First-principles data

According to PBE0-D3(BJ)/SMD//B3LYP-D4, the Ta-N bond-breaking reaction in wet etching of an oxidized tantalum nitride surface (modeled as the cluster TaO(OH)2-NHTaO(OH)2) by aqueous H3PO4 (3 further explicit waters, etchant at 1 mol/L, a path on which the metal first binds the new group) (remark: this method missed its lab check; includes the metal's uptake of water; the metal may hold too few waters; forms with a further bridge, which can be much lower, were left out) has a complexation free energy at 25 °C (reactant complex minus separated reactants) of -81.2 kJ mol⁻¹, a Gibbs free energy of the first transition state (Ta-O bond formation) relative to the separated reactants at 25 °C of -62.0 kJ mol⁻¹, a relative free energy of the pre-cleavage intermediate carrying a new non-aqua ligand on the metal (25 °C, sum of isolated reactants set to zero) of -109.4 kJ mol⁻¹, a free energy of the second transition state (Ta–N bond breaking) relative to the isolated reactants at 25 °C of -71.7 kJ mol⁻¹ and a Gibbs energy ΔG of the post-reactive complex relative to the reactants at infinite separation (25 °C) of -157.0 kJ mol⁻¹.

At the r2SCAN-D4//ωB97X-D3(BJ) level, the gas-phase dissociation SiH3(NEtMe) → SiH2(NEtMe) + H (remark: not checked against measurements) shows a 0 K bond dissociation energy of 3.56 eV.

According to DFT-PBEsol, Tl in P63/mmc (r2SCAN structure) has a ballistic-limit conductance per cross-sectional area, current crossing the (0001) plane of 0.793 ×10¹⁵ S/m², a ballistic-limit conductance per cross-sectional area, current crossing the (10-10) plane of 0.611 ×10¹⁵ S/m², a ballistic-limit conductance per cross-sectional area, current crossing the (11-20) plane of 0.578 ×10¹⁵ S/m² and a ballistic-limit conductance per cross-sectional area, current crossing the (10-11) plane of 0.663 ×10¹⁵ S/m².

At the hybrid DFT (HSE06) level, polar orthorhombic (Pca21) ZrO2 with N on 6.25% of the anion sites and compensating vacancies on 3.12% of the O sites (stress-free, Zr32O58N4 cell) (remark: not checked against measurements; the polar phase is strongly distorted; a more distorted form of the stress-free polar phase is lower) shows an a of 5.218 Å, a lattice parameter b of 5.079 Å and a cell length c of 5.105 Å.

According to PBE0-D3(BJ), the gas-phase reaction Si(NEt2)4 + H2O → Si(NEt2)3(OH) + HNEt2 (remark: not checked against measurements) has a reaction enthalpy ΔHr at T = 298 K of -45.7 kJ mol⁻¹ and an entropy change of the reaction at 298 K and 1 bar of 83 J/(mol K).

According to r2SCAN+rVV10//rev-vdW-DF2, the O-transfer step from adsorbed N2O to the Rh(111) surface, N2O* → N2* + O* (remark: not checked against measurements; the slab's lower magnetic state isn't used) has a reaction energy relative to isolated adsorbed species, without coadsorbate interactions of -2.70 eV.

At the ωB97M-V//ωB97X-D3(BJ) level, the gas-phase dissociative electron attachment e⁻ + Si(O)HMe → Si(O)H + CH3⁻ (remark: not checked against measurements) shows a thermochemical reaction threshold ΔE(0 K) of 3.57 eV.

According to DFT-PBEsol, a random distribution of Si on the Cr sublattice of trichromium silicide in Pm-3n (6.2 per 100 lattice sites, or 8% of the Cr sites) has a density of states at the Fermi level of 0.73 states/(eV atom).